Calculated properties

InHS (space group P-1) / PET-OMAD-S+D3(BJ) (machine-learned potential) (remark: doubtful: it relaxed to a cell whose proportions differ from the given one's by over 8%) / formation energy: -0.4 eV/atom
Mg₄La₆GaSn (space group Cmmm), (1,1) superlattice / SevenNet-l3i5 (machine-learned potential) / formation energy: -0.3 eV/atom
Cr₂Ga (space group I4/mmm) / DFT-PBEsol / formation energy: -0.1 eV/atom
α-AgGaO₂ (space group R3̄m) / WC (remark: doubtful: it includes the strain energy of another functional's geometry) / formation energy: -1.3 eV/atom
ordered Si₀.₅Ge₀.₅SeS (space group P1), (1,1) superlattice / vdW-DF-C09 (remark: doubtful: it includes the strain energy of another functional's geometry) / formation energy: -0.5 eV/atom
HfMn₂P₂ (space group I4/mmm) / OFR2 (remark: doubtful: it includes the strain energy of another functional's geometry) / formation energy: -0.8 eV/atom
Nb2Ru3Ge2 (space group R3m) / PET-OMat-S (machine-learned potential) / formation energy: -0.3 eV/atom
ordered Hf₀.₅Ti₀.₅PdNiAl (space group P4̄m2), (1,1) superlattice / DFT-PBEsol / formation energy: -0.7 eV/atom
SrRhO (space group P4₂/mmc) / DFT-r2SCAN / formation energy: -1.4 eV/atom
CrFeCoRu (space group I4̄m2), (1,1) superlattice / DFT-r2SCAN (remark: doubtful) / formation energy: 0.1 eV/atom
RuInSn (space group P4/mbm), (1,1) superlattice / AM05 (remark: doubtful: it includes the strain energy of another functional's geometry) / formation energy: -0.1 eV/atom
BeCu₂SiSe₂S₂ (space group Amm2), (1,1) superlattice / AM05 (remark: doubtful: it includes the strain energy of another functional's geometry) / formation energy: -0.4 eV/atom
Ga₂B₂P₃Sb (space group P3m1) / RPA@r²SCAN / formation energy: 0.0 eV/atom
NaCuMnTe₂ (space group P3m1) / DFT (LDA) (remark: doubtful: it includes the strain energy of another functional's geometry) / formation energy: -0.1 eV/atom
Ba3PtAu8 (space group R-3m) / DFT-PBEsol / formation energy: -0.5 eV/atom
Zr₂CuP₂ (space group P6₃/mmc) / SCAN+rVV10 (remark: doubtful: it includes the strain energy of another functional's geometry) / formation energy: -1.2 eV/atom
Ni₃Cd (space group P6₃/mmc) / MACE-MPA-0 (machine-learned potential) / formation energy: 0.1 eV/atom
LaGaTeSe (space group Pm), (2,2) superlattice / MS-PBEl (remark: doubtful: it includes the strain energy of another functional's geometry) / formation energy: -1.2 eV/atom
NbMo₂Al (space group P4/mmm) / PET-MAD-S 1.6 (machine-learned potential) / formation energy: -0.1 eV/atom
TiCl₂Br₂ (space group P2/c) / rev-vdW-DF2 / formation energy: -1.6 eV/atom
TlAgS (space group P4/nmm) / MS2 / formation energy: -0.1 eV/atom [measured: TlAgS (phase not stated): formation enthalpy = -72.9 kJ/mol (298 K, EMF)]
Hf₂ZnN (space group R3̄m) / DFT-r2SCAN / formation energy: -1.1 eV/atom
VSi₂ (space group I4/mmm) / LAK (remark: doubtful: it includes the strain energy of another functional's geometry) / formation energy: -0.3 eV/atom [measured: VSi2 (hexagonal, P6222): formation enthalpy = -125.6 kJ/mol]
Pt2Mo-type VNi2 (space group Immm) / DFT-HSE06 / formation energy: -0.1 eV/atom